Compound; Symmetry; System; Theory; Computed optical gap (first bright exciton, based on the G₀W₀ band gap) [eV]
K2PdH2; Fdd2, no. 43; gap: G0W0; the Bethe-Salpeter equation (on r2SCAN's bands, from G0W0's gap); 2.32
LiGaCl4; I-4, no. 82; gap: G0W0; the Bethe-Salpeter equation (on r2SCAN's bands, from G0W0's gap); 6.20